Crystal, Symmetry, Case, Functional, Remark, Result
Li9BiSb2, Immm, -0.75% biaxial strain parallel to (001), DFT-PBEsol, doubtful, mean electron mass 0.36 m_e
Na2LaRuO6, Fm-3m, -, DFT-PBEsol, without LO-TO splitting, top optical phonon 814 cm-1
Hf8Si, I4/mmm, -, DFT (r2SCAN), -, theoretical band gap 0.0 eV
Mg2Al6N, Fm-3m, cell parameters taken from Mg2Sc6N, PET-MAD-S 1.6 (machine-learned potential), -, elastic constant C11 3.29 GPa; elastic constant C12 6.12 GPa; elastic constant C44 -10.79 GPa